Simulation summary

- TiTaO3N in P212121: r2SCANh static dielectric constant 30
- ZnGaAlSiAs4 in I-4, no. 82: HSEsol static dielectric constant 12
- CaAgVO4 in Pnma, no. 62: DFT (r2SCAN) static dielectric constant 12
- ZnMo3O7 in R3, no. 146: r2SCANh static dielectric constant 15